DFT results

crystal; system; functional; shortest adsorbate–surface O–W distance (O of the adsorbate, W of the surface) [Å]; height of the precursor Mo atom above the topmost heavy atom of the undisturbed layer [Å]; net QTAIM (Bader) charge of the adsorbed species [e]
bare W(110); "Mo(CO)6 adsorbed on a full inhibitor layer of benzotriazole (bound by benzotriazole → C6H5N3*; 2.0 per nm²), less one molecule per cell,, 1.48 nm² cell"; r2SCAN+rVV10; 2.25; 3.0; -0.17